Compound & Symmetry & Theory & Result \\
\hline
orthorhombic MnCr$_{3}$O$_{8}$ & #36 & r²SCAN+U & average Bader volume of Mn 6.8 Å³; average Bader volume of Cr 7.0 Å³; average Bader volume of O 12.1 Å³ \\
monoclinic Sc$_{6}$Si$_{2}$TeSe$_{3}$ & #12 & r2SCAN & real relative permittivity (n² − k²) at 633 nm 3.2; imaginary part of the dielectric function at 633 nm 12 \\
monoclinic ZrH$_{2}$I$_{6}$ & #15 & r²SCAN+rVV10 & magnitude of C$_{Q}$(H) 0.090 MHz; maximum hydrogen nuclear quadrupole resonance (NQR) frequency 0.068 MHz \\
tetragonal Li$_{2}$TlBr$_{3}$ & #115 & r²SCAN shifted to the HSE06 gap + SOC & n(0) 1.94; ε$_{inf}$ 3.78; optical constant n at 589 nm 2.01; long-wavelength birefringence 0.016; optical anisotropy Δn (589 nm) 0.020; V-number 20 \\
C16H13BrO4 & P-1 & r²SCAN+rVV10 & avg. Bader charge (C) 0.23 e; avg. Bader charge (H) 0.08 e; avg. Bader charge (O) -1.18 e; avg. Bader charge (Br) -0.06 e \\
orthorhombic Rb$_{2}$NaU$_{2}$O$_{7}$ & #63 & r²SCAN+U shifted to the HSE06 gap & real part of the refractive index for E ∥ a at 589 nm 1.96; refractive index along the b axis at 589 nm 1.98; n (E ∥ c, λ = 589 nm) 1.96 \\
monoclinic TbWN$_{3}$ & #11 & r2SCAN & distance between the nearest tungsten and nitrogen atoms 1.79 Å; distance between the nearest terbium and nitrogen atoms 2.29 Å \\
monoclinic C$_{8}$H$_{8}$Br$_{2}$CoN$_{2}$S$_{2}$ & #15 & r²SCAN+rVV10 & shear modulus μ 9.7 GPa; Young's modulus 24.8 GPa; lateral contraction ratio ν 0.28; density 2.33 g cm⁻³; incompressibility K 12.6 GPa; universal anisotropy index A^U 5.1 \\